aqueous cleavage of the Ge-Ge bond of GeH(GeH3)(OH)-GeH3 (a cluster model of germanium) by HF with H3O⁺, 3 further explicit waters, etchant at 1 mol/L, its parts already together, an alternative to the lowest path found, direct path with no adduct
functional: PBE0-D3(BJ)/SMD//B3LYP-D4
remark: this method missed its lab check; the vibrations don't confirm a saddle; ωB97M-V's barriers for Ge and SiGe are far above those from measured etch rates
ΔG‡(25 °C, largest rise from reactants or any earlier minimum): 155.2 kJ/mol